compound & space group & method & bulk modulus [GPa] \\
\hline
CoCu8 & I4/mmm, No. 139 & PET-OMat-S (machine-learned potential) & 147 \\
Al2Cl2I3Br & P1, No. 1 & HSE06+D3(BJ) & 20 \\
ZrPd2Ga & P6_3/mmc, No. 194 & PBEsol & 165 \\
KNaZnTe2 & I-4m2, No. 119 & WC & 19 \\
Cd5ZnSe4Te2 & Cm, No. 8 & PET-MAD-S 1.6+D3(BJ) (machine-learned potential) & 47 \\
SrNi2In2 & I4/mmm, No. 139 & HSE06 & 69 \\
Ag3AuAl & Cm, No. 8 & PET-OMAD-S (machine-learned potential) & 116 \\
KRbNaInF6 & F-43m, No. 216 & PBEsol+D3 & 51 \\